Calculated properties

GePb₈C (space group R3m, rhombohedral) by DFT-r2SCAN → formation energy 0.57 eV/atom
CsScTe2 (space group Ama2) by SOGGA → formation energy -1.04 eV/atom